DFT results

With DD-PBE0 on HSE06 geometries, we obtain for a Ca_{Ga}-F_{i} pair in GaN (gallium nitride) (charge -1, spin 1/2, about C1 symmetry, nucleus: Ca with 1 F at 2.19 Å and 4 N at 2.22 to 2.40 Å, part of the defect, 2.4 Å from the atom with the most spin) (remark: the sign means little, as η is near 1) a quadrupole coupling constant e²qQ/h of ⁴³Ca of 3.73 MHz.

With HSE06 ΔSCF on r2SCAN+rVV10 geometries, we obtain for a Si atom (bonded to 3 C and N) of intact adsorbed SiMe3(NMe2) on partially F-terminated AlN(0001) (three F to every four top Al atoms) (adsorption density 1.00 nm⁻²) (remark: not checked against measurements; the slab has an unscreened polarization field; a bond of the surface opens) a Si 2p3/2 CLS (reference: Si bonded to N and 3 C in SiMe3(NMe2) vapor) of 1.02 eV.

Calculations on a single Mg adatom at an A step (with a square microfacet) of Pd(111) with transition-state theory on PBEsol (remark: the same calculation in r2SCAN+rVV10 missed its lab check on barriers) yield an adatom jump rate per path on the terrace at 25 °C of 1.4e+11 s⁻¹.

Calculations on Al on C's site next to S on C's site in C (Fd-3m) (charge 0, spin 1/2, about Cs symmetry, nucleus: C with 4 C at 1.51 to 1.58 Å, 2.43 Å from the atom with the most spin, mean of 2 alike) with r2SCAN on HSE06 geometries yield a ∫(ρ↑ − ρ↓) dV over the atom's Voronoi cell of 0.011 electrons.

With HSE06, we obtain for Ti substituting for Ga near the a-Al2O3/a-InGa3Zn2O8 interface (distance to interface 1 = 0.4 Å, in a-InGa3Zn2O8, O coordination number 4) (remark: one site in one model; one charge is only metastable; the glass itself may hold the carrier; includes rebonding) a vertical CTL (0 → +1) referenced to the VBM of a-InGa3Zn2O8 of 2.15 eV, a Franck-Condon relaxation energy in charge state +1 after the vertical transition from 0 of 1.50 eV and a total mass-weighted displacement, +1/0 of 4.4 amu^½ Å.

Calculations on the etch step F(g) → F (on the site's own Si), with the surface's Si-Si parted (the first reaction of F• near the Si-Si dimer bond of (*Si)2(*SiF)SiF; biaxially strained by -2%) on fluorine-passivated Si(100)-2×1 surface with one fluorine atom on each dimer atom (A_cell = 1.14 nm²) with r2SCAN+rVV10 yield a zero-point energy correction to the reaction energy relative to the separated reactants of 0.06 eV.

Calculations on a single Mn adatom at an A step (with a square microfacet) of Mg(0001) with RPBE (remark: the same calculation in r2SCAN+rVV10 missed its lab check on barriers; the adatom is metastable, as it's lower once it enters or rearranges the surface) yield an upper-terrace diffusion barrier (hopping) of 0.012 eV, a hopping activation energy along the base of the step of 0.326 eV, a step-edge crossing barrier for a downward hop, referenced to the adatom at the upper edge of 0.211 eV, an Ehrlich–Schwoebel barrier for hopping (step-descent saddle energy minus terrace saddle energy) of 0.118 eV, an activation energy for step descent via the exchange mechanism, starting at the upper edge of 0.009 eV and an additional step-edge barrier for exchange descent, taken as descent saddle energy minus terrace saddle energy of -0.084 eV.

Calculations on the reaction O-H* + Sn(iPr)(NMe2)3 → O-Sn(iPr)(NMe2)2* + HNMe2 (first ligand exchange) on hydroxylated rutile SnO2(110), with 4.7 terminal OH and 4.7 bridging OH per nm² (1.29 nm² cell) with r2SCAN+rVV10 (remark: this method missed its lab check on barriers; a barrierless path may exist; a lower path may exist; sensitive to the slab's thickness) yield an energy barrier measured from the adsorbed state of 0.06 eV and an apparent activation energy (TS relative to the separated reactants) of -1.11 eV.

Calculations on interstitial H near the interface of SiO2 on Si0.75Ge0.25(110) strained to Si (9.5 Å into the Si0.75Ge0.25 from interface 2, bonded to 2 Si at charge +1, bonded to 1 Si at charge -1) with HISS (remark: one site in one model; shallow levels aren't counted) yield a q(EF = E_VBM), Si0.75Ge0.25 of 1 e and a most stable defect charge when the Fermi energy is at the bottom of the Si0.75Ge0.25 conduction band of -1 e.

Calculations on silicon diffusion by exchange with a vacancy in cubic intermetallic IrAl (No. 221) (substitutional on the Al site, paired with V_Al) with r2SCAN (remark: not checked against measurements; the ideal crystal is unstable in this method; an upper bound; activation energies built on it missed their lab check) yield a 3D migration barrier of 2.58 eV and a highest transition-state energy among the impurity hops, referenced to the ground-state impurity–vacancy complex of 1.73 eV.

With r2SCAN+rVV10, we obtain for the band of the antisymmetric deformation of CH3 bonded to O (2 modes per cell) at the reacting site after the step O-H* + SiMe3(OMe) → O-SiMe2(OMe)* + CH4 on amorphous SiO2 with a surface OH density of 4.1 nm⁻² (1.5 nm² per periodic cell) (remark: such values missed their lab check in r2SCAN+rVV10; one small patch, and a learned potential made the glass; the product may have lower forms) a min. harmonic freq. in the band of 1482 cm^-1 and a harmonic wave number of the uppermost mode in the band of 1491 cm^-1.

Calculations on the aqueous equilibrium [Ce(C2O4)2(H2O)4]⁻ + C2O4²⁻ ⇌ [Ce(C2O4)3(H2O)2]³⁻ + 2 H2O (ligand, in any protonation state: oxalate) with r2SCAN-D4/SMD//B3LYP-D4 with 12 explicit outer waters (remark: the same calculation in ωB97M-V/SMD missed its lab check; the method's mean absolute error on like measurements is 2.9 log units; Ce's f orbital was held fixed, which can move it by several kJ/mol) yield a log10 of the stability constant at 25 °C of 4.2.